DFT results

crystal; system; functional; remark; result
interstitial H in amorphous In2O3 (in cells of 150 atoms); sample #6, 150 atoms; r2SCAN; "a learned potential made the glass; not checked against measurements; the RPA puts such levels lower in energy"; transition level below conduction band (+1/-1, between each charge's most stable site, counting only the hydride at -1) -1.48 eV
V_O defect in amorphous Ga-Zn oxide, Ga/Zn = 1/2; mean across 4 O positions with 4-fold coordination by Zn; HSE06; "a learned potential made the glass; not checked against measurements; the RPA puts such levels lower in energy"; "transition level below conduction band (+2/0) 0.24 eV; transition level below conduction band (+2/0, after any downhill hop at each charge) 0.18 eV"
O_i in a-In-Ga-Zn-O (In:Ga:Zn = 3:1:2); where the defect of charge 0 is a peroxide species, first O coordinated to Ga at 1.86 Å and In at 2.27 Å, second to Zn at 2.02 Å and In at 2.32 Å; HSE06 (relaxed in HSE06); "a learned potential made the glass; not checked against measurements, and a related check on crystals missed; one site in one model"; "transition level below conduction band (0/-1) 0.15 eV; transition level below conduction band (-1/-2) 1.07 eV"